Simulation summary

DFT-r2SCAN predicts that W migration by the vacancy mechanism in MoSi2 in I4/mmm (on Mo's site, paired with a vacancy of Mo) (remark: a structure wasn't relaxed in its final electronic state) has a Bader charge of W in the lowest-energy configuration of 0.06 e, a m_W, lowest-energy state of 0.0 μ_B, a ΔV$_{rel}$ (ground state) of -2.7 Å3, a nearest tungsten-silicon separation in the lowest-energy state of 2.59 Å and a nearest tungsten-molybdenum separation in the lowest-energy state of 3.19 Å.
r2SCAN on HSE06 geometries gives substitutional sodium on the gallium site in α-gallium nitride (charge 0, spin 1, about Cs symmetry, nucleus: Ga with 4 N at 1.87 to 1.98 Å, 3.96 Å from the atom with the most spin) a ⁶⁹Ga quadrupole coupling constant of -17.2 MHz and a site spin magnetisation (Voronoi-cell integration) of -0.002 electrons.